Within PET-OMAD-S (machine-learned potential), intermetallic MoTaW$_{4}$ in #65 is found to have an average volume per atom of 15.9 Å3/atom. the cadmium lead telluride Cd$_{3}$PbTe$_{4}$ in #25 was studied in GGA-PBEsol, where its enthalpy of formation equals -0.29 eV per atom. intermetallic Nb$_{3}$Mo$_{2}$Rh in #123 was studied in PET-OMAD-S (machine-learned potential), where its lowest optical-branch frequency at the BZ center (negative for an imaginary mode) equals 80.43 cm⁻¹. SrCaY2Au4Zn4 in C2/m (+1.2% biaxial strain in the (001) plane) was studied in HSE, where its average volume per atom equals 23.0 Å3/atom.